Relaxed structures from a DFT study of the reaction CH3CH(CH3)OH* → CH3C(CH3)OH* + H* on Ru(0001) precovered with 4.9 C2H5 per nm²

They can include metastable forms and reference structures, such as a clean host or a free molecule. Learned potentials proposed many of the starting structures, and made any amorphous part.

A slab (C10H25Ru64), relaxed in rev-vdW-DF2 with the first 32 atoms held:
99
Lattice="10.8425 0 0 -5.4212 9.3898 0 0 0 25" pbc="T T F"
Ru 0 1.565 6
Ru 2.711 1.565 6
Ru 5.421 1.565 6
Ru 8.132 1.565 6
Ru -1.355 3.912 6
Ru 1.355 3.912 6
Ru 4.066 3.912 6
Ru 6.777 3.912 6
Ru -2.711 6.26 6
Ru 0 6.26 6
Ru 2.711 6.26 6
Ru 5.421 6.26 6
Ru -4.066 8.607 6
Ru -1.355 8.607 6
Ru 1.355 8.607 6
Ru 4.066 8.607 6
Ru 1.355 0.783 8.138
Ru 4.066 0.783 8.138
Ru 6.777 0.783 8.138
Ru 9.487 0.783 8.138
Ru 0 3.13 8.138
Ru 2.711 3.13 8.138
Ru 5.421 3.13 8.138
Ru 8.132 3.13 8.138
Ru -1.355 5.477 8.138
Ru 1.355 5.477 8.138
Ru 4.066 5.477 8.138
Ru 6.777 5.477 8.138
Ru -2.711 7.825 8.138
Ru 0 7.825 8.138
Ru 2.711 7.825 8.138
Ru 5.421 7.825 8.138
Ru 6.78 3.913 10.242
Ru 0.021 6.236 10.247
Ru 0.025 1.556 10.27
Ru 2.709 1.551 10.264
Ru 5.45 1.552 10.251
Ru 8.124 1.566 10.268
Ru -1.359 3.904 10.269
Ru 1.369 3.908 10.276
Ru 4.075 3.905 10.29
Ru 2.702 6.245 10.251
Ru -2.718 6.256 10.272
Ru 5.435 6.258 10.277
Ru -4.065 8.612 10.253
Ru -1.367 8.607 10.259
Ru 1.375 8.608 10.28
Ru 4.072 8.6 10.286
Ru 4.084 0.802 12.327
Ru 9.458 0.779 12.311
Ru -0.002 3.135 12.336
Ru 2.705 3.109 12.314
Ru 5.454 3.12 12.331
Ru -1.351 5.496 12.316
Ru 6.766 5.463 12.318
Ru -0.011 7.816 12.296
Ru 2.722 7.81 12.35
Ru 5.472 7.789 12.318
Ru 1.345 0.751 12.391
Ru 6.727 0.798 12.381
Ru 8.194 3.119 12.363
Ru 1.421 5.48 12.382
Ru 4.066 5.474 12.36
Ru -2.663 7.758 12.374
C 5.589 1.342 14.137
C 2.592 6.174 14.085
C -1.446 7.083 14.059
H 4.475 1.025 14.215
C 9.28 2.662 14.156
H -0.435 2.915 14.229
H 3.677 5.782 14.237
H -1.208 5.945 14.164
H 2.748 7.32 14.232
H -0.371 7.527 14.158
H 5.516 2.461 14.342
H 9.266 1.557 14.373
C 1.05 0.461 14.52
H -0.035 0.437 14.722
H -4.023 8.833 14.747
H 1.409 2.501 15.239
H -2.005 4.45 15.331
H 0.721 8.998 15.344
C 6.222 0.704 15.389
H 2.815 1.446 15.376
H 7.589 3.207 15.445
C 8.674 3.366 15.384
H 1.858 4.641 15.449
C 1.888 5.737 15.384
H 0.852 6.103 15.42
C -2.059 7.407 15.432
H 7.29 0.946 15.467
C 1.717 1.466 15.458
H -3.066 6.973 15.517
H -2.138 8.493 15.575
H 5.724 1.05 16.314
H -1.712 2.995 16.32
H 2.416 6.122 16.275
H -1.44 7.003 16.253
H 1.458 1.259 16.514
